Computed values

CdPb4S5 (I4) / MACE-MPA-0 (machine-learned potential) / mean atomic volume 26.2 Å³ per atom
C (Fd-3m), +1.12% shear strain between [001] and [110] / GFN1-xTB (tight binding) / elastic strain energy 1.293 meV atom⁻¹ / shearing stress (τ) 6.642 GPa